First-principles data

compound & symmetry & method & result & measured \\
\hline
Rh2Y2NaO7 & Cmc21 & r²SCAN+rVV10 & density 6.02 g/cm³; energy above competing phases 99 meV/atom; cohesive energy 5.72 eV/atom & - \\
Bi5GaSi6O21 & C2 & B3LYP & density 6.05 g/cm³; energy above competing phases 74 meV/atom & - \\
ZnCs2Te2 & C2/m & r²SCAN+rVV10 & density 4.38 g/cm³; energy above competing phases 72 meV/atom; cohesive energy 2.66 eV/atom & - \\
AlTaMn2 & Fm-3m & r²SCAN & density 9.10 g/cm³; energy above competing phases 24 meV/atom; cohesive energy 4.72 eV/atom; states at Fermi level 0.55 per eV per atom & - \\
AlNi4GeSi2 & P1 & r²SCAN & density 6.97 g/cm³; cohesive energy 4.82 eV/atom; states at Fermi level 0.338 per eV per atom & - \\
ZrSc2CsAsTe3 & R3m & r²SCAN & density 5.61 g/cm³; energy above competing phases 119 meV/atom; cohesive energy 4.33 eV/atom; states at Fermi level 0.49 per eV per atom & - \\
Ti8K3Sb6Te4 & R-3m & r²SCAN+rVV10 & density 5.20 g/cm³; energy above competing phases 88 meV/atom; cohesive energy 3.99 eV/atom; states at Fermi level 0.45 per eV per atom & - \\
Ti3Ca2Ge4 & P21/c & PBEsol & density 5.11 g/cm³; energy above competing phases 75 meV/atom; states at Fermi level 0.97 per eV per atom & - \\
In5Ru8Hf5 & I4/m & r²SCAN & density 11.60 g/cm³; energy above competing phases 143 meV/atom; cohesive energy 5.68 eV/atom; states at Fermi level 0.54 per eV per atom & - \\
W3Bi2O12 & P63 & r²SCAN+U+rVV10 & density 6.91 g/cm³; energy above competing phases 71 meV/atom & - \\
double perovskite NbLa2LiO6 & - & r²SCAN & density 6.10 g/cm³; energy above competing phases 5 meV/atom; cohesive energy 6.61 eV/atom & - \\
rock-salt NaF & Fm-3m & r²SCAN & density 2.88 g/cm³; energy above competing phases -623 meV/atom; cohesive energy 3.93 eV/atom & density = 2.8021 g/cm³ (villiaumite, X-ray), cohesive energy = 761 kJ/mol (heats of formation) \\
Mg3Ge2Te2 & P-3m1 & r²SCAN+rVV10 & density 4.18 g/cm³; energy above competing phases 190 meV/atom; cohesive energy 3.13 eV/atom & - \\
InPd2Zr3N & Fd-3m & PBEsol & density 8.82 g/cm³; energy above competing phases -1 meV/atom; states at Fermi level 0.56 per eV per atom & - \\
RhSn & P6/mmm & r²SCAN & density 9.49 g/cm³; energy above competing phases 18 meV/atom; cohesive energy 4.82 eV/atom; states at Fermi level 0.27 per eV per atom & - \\
Na3SbO4 & P2/c & r²SCAN+rVV10 & density 4.42 g/cm³; energy above competing phases -104 meV/atom; cohesive energy 4.07 eV/atom & - \\